Crystal	Symmetry	System	expt.	Theory	Remark	Result
BiCo2MgO6	R3	biaxially strained by -2% in the (0001) plane	-	DFT-r2SCAN	-	lattice constant a 5.076 Å; lattice constant c 13.30 Å; density 7.507 g/cm³; mean distance to the nearest neighbour 1.932 Å; shortest distance from Mg to its first shell of neighbours 2.053 Å; longest distance from Mg to its first shell of neighbours 2.106 Å
CFe3N5Ti3	P3m1	lattice parameters set to Ti3Al3CN5 values	-	DFT-PBEsol	-	net magnetic moment 0.2 μB per atom
C11H7N	P2_1	biaxially strained by +1.5% in the (001) plane	-	r2SCAN+D3(BJ)	-	hole mass (harmonic mean over directions) 2.859 m_e
AlAsIn2P2	P3m1	biaxially strained by -1.6% in the (0001) plane	-	DFT-HSE06	-	volume 24 Å³ per atom
Mg2N4SiTi	Pmn2_1	biaxially strained by +0.5% in the (001) plane	-	PET-MAD-S 1.6 (machine-learned potential)	-	volume 12 Å³ per atom
AuHg2GaTe4	I-4	-	-	MACE-MPA-0 (machine-learned potential)	-	volume 34 Å³ per atom
BeMgHgSe3	Cm	-	-	DFT-PBEsol	doubtful	hole mass (harmonic mean over directions) 0.325 m_e
C16H22Br6F2As2Sn	P-1	-	-	r2SCAN+D3(BJ)	-	static dielectric constant 4
3R-molybdenum(IV) selenide	-	+2% uniaxial deformation along [0001], cell otherwise fixed	unstrained MoSe2 (P63/mmc): smallest direct gap 1.42 eV (bulk)	GFN1-xTB (tight binding)	doubtful: it relaxed to a cell whose proportions differ from the given one's by over 8%	calculated smallest direct gap 1.214 eV
Ba5TaSb3O15	P3m1	-	-	MACE-MPA-0 (machine-learned potential)	-	lowest optical phonon at the zone centre (negative if imaginary) 51.62 cm⁻¹
NbTiSnS6	P3m1	-	-	r2SCAN+rVV10	-	volume 21 Å³ per atom
Cl5MnMo	C2/c	-	-	DFT-r2SCAN	doubtful	hole mass (harmonic mean over directions) 1.930 m_e
BeSe2Zn	Cm	-0.8% axial strain in the [010] direction	-	DFT-PBEsol	-	calculated band gap 2.3 eV
MgPtRh6	C2/m	-	-	DFT-PBEsol	doubtful: the average over energy may be far from the value at the Fermi level itself, and can even change the other way	density of states within about 0.2 eV of the Fermi level 1.193 states/eV per atom
Y3NiLiCuAl3	P-62c	-	-	DFT-PBEsol	-	calculated band gap 0.0 eV
zirconium orthogermanate (ZrGeO4)	I4_1/amd	-	-	SCAN+rVV10	-	hole mass (harmonic mean over directions) 2.526 m_e